First-principles data

crystal	system	functional	remark	result
initially unpassivated silver (111) surface with nitrogen adsorbed to an areal density of 6.9 atoms/nm²	periodic surface cell, 0.86 nm² in area	r2SCAN+rVV10	a rebuilt layer, which a real surface needn't reach; this method missed its lab check on level shifts	φ 6.03 eV; change in surface work function compared with the surface before modification 1.53 eV
Si-N bond breaking by HF(aq) plus H3O⁺(aq) in SiCN modeled as a SiF3-N(CH3)SiH3 cluster	associative mechanism, 3 additional explicit waters, preformed etchant complex at 1 mol/L	ωB97M-V/C-PCM//B3LYP-D4	this method missed its lab check	Gibbs free energy of association of the separated reactants into the reactant complex at 25 °C 46.1 kJ/mol; Gibbs free energy of the first transition state (Si-F bond formation and H transfer) relative to the separated reactants at 25 °C 62.8 kJ/mol; relative free energy ΔG of the adduct IM1 at 25 °C (separated reactants taken as zero) 62.6 kJ/mol; Gibbs free energy of the second intermediate (adduct) relative to the separated reactants at 25 °C -27.2 kJ/mol; ΔG_PC relative to isolated reactants (T = 25 °C) -77.2 kJ/mol